HgPbSn2Te4 [#65] was studied in rSCAN, where its density of electronic states g(E) within roughly 0.2 eV on either side of the Fermi level equals 0.184 states/eV per atom. Within RPA@r²SCAN, PbSnS2 [Amm2] is found to have an E_form of -0.63 eV atom⁻¹. Co3NRh [#221] was studied in HSE06, where its magnetic moment per atom equals 1.39 μB/atom. Within MACE-MPA-0 (machine-learned potential), CrHf4N4 [#87] is found to have a single-crystal elastic constant C44 of 101.4 GPa and a polycrystalline Poisson's ratio ν (Hill average) of 0.346. Within PBEsol, Hg5Pb3Se8 [#156] is found to have an E_form of -0.22 eV atom⁻¹. tetragonal HfO2 was studied in HSE06 (remark: doubtful), where its orientationally averaged effective hole mass (harmonic average) equals 1.167 m_e. Within PBEsol, AgAuIn2 [#156] (at 1 GPa) is found to have a volume per atom of 20.2 Å3/atom. Within HLE17, Ba2MnO3 [#164] (at 16 GPa) is found to have a maximum spin magnetic moment on a single atom of 4.595 Bohr magnetons.